compound  symmetry  system  functional  result
tetragonal Cu₂GeTe₄Zn  No. 121  +2.4% biaxial strain in the (001) plane, other dimensions held  DFT (LDA)  ⟨d_NN⟩ 2.565 Å; shortest center-to-vertex distance in the Cu coordination polyhedron 2.533 Å; distance from Cu to its farthest first-shell neighbor 2.533 Å
GeSb2Se2Te2  -  sheet, +1.5% biaxial strain in its plane  DFT-PBEsol  ⟨d_NN⟩ 2.858 Å; height difference Δz between the highest and lowest atoms 10.48 Å; shortest center-to-vertex distance in the Te coordination polyhedron 2.966 Å; distance from Te to its farthest first-shell neighbor 3.132 Å